crystal; case; theory; remark; ionization potential [eV]
MoSe4W; atomically thin sheet, uniaxial ΔL/L_0 = +2.4% along the in-plane direction orthogonal to a shortest lattice vector; HSE06; -; 5.65
AsNbS4; atomically thin sheet; PBE; doubtful; 6.01
Cd2SSe; sheet; r2SCAN; -; 5.13
LiAlCl4; sheet; PBE; -; 7.63
OZn; atomically thin sheet; PBE0@PBE; -; 6.15
S6Sn2Ti; atomically thin sheet; PBEsol; -; 6.37
InSe; atomically thin sheet, biaxial in-plane strain ε = -1.5%; PBE; -; 6.03
GaTe; atomically thin sheet, in the unit cell of GaSe; PBEsol+D3; -; 4.24
Hf3Se5Te; atomically thin sheet, uniaxially strained by -0.8% along a shortest lattice vector; LDA; -; 5.47
MoSe2; sheet; HSE06; -; 5.71
PbSe; atomically thin sheet, ε_yy = +1%, other strain components zero, y in-plane and ⊥ shortest lattice vector; HSE06; -; 4.71
GaInTe2; atomically thin sheet; PBEsol+D3(BJ); doubtful; 5.06